Computed values

r2SCAN gives Al4 Au1 Pt1 (P4/mmm) (remark: doubtful: the cell and its end members may not have kept one structure) a ΔH_mix relative to AuAl2 (Fm-3m) and PtAl2 (Fm-3m) of 1.380 meV atom⁻¹.